Simulation summary

ωB97M-V//r2SCAN+rVV10 gives the reaction O-SiH2(NHtBu)* + H2O + H2O → O-SiH2(OH)* + tBuNH2 + H2O (co-reactant's ligand exchange; following O-H* + SiH2(NHtBu)2 → O-SiH2(NHtBu)* + tBuNH2; the grafted Si is bonded to one O of the surface) on α-cristobalite SiO2(101) with 4.9 single silanols per nm² (1.63 nm² cell) (remark: r2SCAN+rVV10 missed its lab check on barriers; a higher saddle may lie on the way; a lower path may exist) an activation barrier from the adsorbed state of 0.89 eV, a saddle-point energy relative to the separated reactants of -0.24 eV, a reverse barrier from the adsorbed products of 1.02 eV and an overall kinetic barrier for reaction and desorption (largest cumulative climb between any state and a later one) of 1.16 eV.
ωB97M-V//r2SCAN+rVV10 predicts that the etch step (*Si)2SiCl2 + HCl(g) → (*Si)SiCl3 + *SiH (HCl breaking the Si-Si back bond; once the site has reacted with 1 HCl) on mono-H-terminated Si(111), one H per top-layer Si (lateral cell area of 1.15 nm²) (remark: r2SCAN+rVV10 missed its lab check on barriers) has an intrinsic activation energy (relative to the adsorbed reactant) of 2.01 eV, a transition-state energy vs. reactants at infinite separation of 1.81 eV and an energy barrier for the back reaction of 2.35 eV.